Computed values

(010)-oriented orthorhombic ScTiGe$_4$ surface [Amm2], 3.7 Å film by DFT-PBEsol -> density of states within about 0.2 eV of the Fermi energy 0.496 states/eV per atom
hexagonal Sc$_3$Pt$_2$Sn$_3$ [P-62m] by HISS -> density of states within about 0.2 eV of the Fermi energy 0.332 states/eV per atom
(11-20)-oriented hexagonal Zr$_4$GaSnC$_2$ surface [P-6m2], 8.3 Å film by DFT-HSE06 -> density of states within about 0.2 eV of the Fermi energy 0.448 states/eV per atom
(010)-oriented monoclinic Sc$_6$SiS$_5$ surface [C2/m], 5.5 Å film by DFT-HSE06 -> density of states within about 0.2 eV of the Fermi energy 0.278 states/eV per atom
(110)-oriented cubic YAg$_2$Al surface [Fm-3m], 4.8 Å film by r²SCAN+rVV10 -> density of states within about 0.2 eV of the Fermi energy 0.461 states/eV per atom
(100)-oriented monoclinic MgCoZn$_{12}$ surface [C2/m], 10.4 Å film by DFT (LDA) -> density of states within about 0.2 eV of the Fermi energy 0.302 states/eV per atom
(100)-oriented monoclinic V$_7$Mo$_2$ surface [C2/m], 17.9 Å film by HISS -> density of states within about 0.2 eV of the Fermi energy 0.780 states/eV per atom
(110)-oriented orthorhombic CaScHf$_2$N$_4$ surface [Imma], 11.4 Å film by DFT (LDA) -> density of states within about 0.2 eV of the Fermi energy 0.122 states/eV per atom
tetragonal MoRh [P4/mmm] by DFT (LDA) -> density of states within about 0.2 eV of the Fermi energy 0.545 states/eV per atom, ⟨v$_F$⟩ 6.981 10⁵ m/s
(11-20)-oriented hexagonal Sc$_2$InSe surface [P6$_3$/mmc], 3.6 Å film by DFT-HSE06 -> density of states within about 0.2 eV of the Fermi energy 0.679 states/eV per atom
CoPt$_2$O$_6$, (10-10) slab, about 13 Å thick (on the ordered crystal's own axes) by BEEF-vdW -> density of states within about 0.2 eV of the Fermi energy 0.683 states/eV per atom, spin polarisation in the vicinity of the Fermi level -20.82 %, max. atomic spin moment m$_s$ 2.611 μB
(10-10)-oriented hexagonal Mg$_2$PdGa$_3$ surface [P6$_3$/mmc], 9.0 Å film by DFT-PBEsol -> density of states within about 0.2 eV of the Fermi energy 0.385 states/eV per atom
NbWS3Se [P21/m], sheet, 2 layers by DFT (LDA) -> density of states within about 0.2 eV of the Fermi energy 0.455 states/eV per atom
tetragonal Ti$_2$Pd$_2$In [P4/mbm] by DFT-PBEsol -> density of states within about 0.2 eV of the Fermi energy 0.877 states/eV per atom, Voigt–Reuss–Hill shear modulus 48.73 GPa, E$_{Hill}$ 131.8 GPa, c$_{11}$ 215.9 GPa, c$_{12}$ 120.2 GPa, c$_{13}$ 126.3 GPa
(11-20)-oriented trigonal PdCo$_2$NiGe$_2$ surface [P3m1], 6.0 Å film by DFT-PBEsol -> density of states within about 0.2 eV of the Fermi energy 0.903 states/eV per atom, spin polarisation in the vicinity of the Fermi level -28.25 %, max. atomic spin moment m$_s$ 0.936 μB
tetragonal CoCu$_3$Al$_4$ [P4/mmm] by DFT-r2SCAN -> density of states within about 0.2 eV of the Fermi energy 0.200 states/eV per atom, spin polarisation in the vicinity of the Fermi level 15.19 %, max. atomic spin moment m$_s$ 0.849 μB